DFT results

Q: What does r2SCAN-L give for the (010) surface of platinum nickel silicide (PtNi3Si4) (P2_1/m) (t_film = 8.5 Å) (remark: doubtful: it includes the strain energy of another functional's geometry)?
A: The surface formation energy is 1.7 J/m².

Task: estimate the PET-OMAD-S (machine-learned potential) result for the (11-20) surface of Sc2N (P63mc) (8.0 Å film) (remark: doubtful: the cells may differ in a second way, such as a distortion that only some of them made, so their differences needn't come from the stated change).
Answer: surface formation energy 1.6 J/m²

Q: What does rev-vdW-DF2 give for the (110) surface of TaW5Mo4 intermetallic (P4/mmm) (t_film = 4.5 Å) (remark: doubtful: it includes the strain energy of another functional's geometry)?
A: The surface formation energy is 3.3 J/m².

Task: estimate the WC result for the (110) surface of potassium sodium palladium selenide (KNaPdSe2) (Cmc2_1) (t_film = 7.1 Å) (remark: doubtful: it includes the strain energy of another functional's geometry).
Answer: surface formation energy 0.8 J/m²

Task: estimate the HSE06 result for a Cd2SeTe(110) slab (I-42d) (t_film = 6.7 Å).
Answer: surface formation energy 0.3 J/m²

Task: estimate the GGA-PBEsol result for the (100) surface of Zr2N2O (I4/mmm) (8.0 Å film).
Answer: surface formation energy 1.1 J/m²

Q: What does HSE06 give for the (0001) surface of Fe2Ni7 intermetallic (P-31m) (t_film = 18.1 Å) (remark: doubtful: it includes the strain energy of another functional's geometry)?
A: The surface formation energy is 1.7 J/m².

Task: estimate the GGA-PBEsol result for the (110) surface of TiPt2CuAl2 intermetallic (P2/m) (t_film = 7.5 Å).
Answer: surface formation energy 1.3 J/m²

Q: What does GGA-PBEsol give for the (010) surface of La5FeAg2 intermetallic (Pbam) (t_film = 18.3 Å)?
A: The surface formation energy is 0.8 J/m².

Q: What does rMS-RPBEl give for the (11-20) surface of BaIrNiCu (R3m) (4.2 Å film) (remark: doubtful: it includes the strain energy of another functional's geometry)?
A: The surface formation energy is 1.3 J/m².

Task: estimate the PBEsol+D3 result for the (100) surface of copper cadmium indium sulfide (CuCd2InS4) (I-42m) (t_film = 5.6 Å) (remark: doubtful: it includes the strain energy of another functional's geometry).
Answer: surface formation energy 1.1 J/m²

Task: estimate the GGA-PBEsol result for the (110) surface of Ba2SrCa (P4mm) (13.5 Å film).
Answer: surface formation energy 0.4 J/m²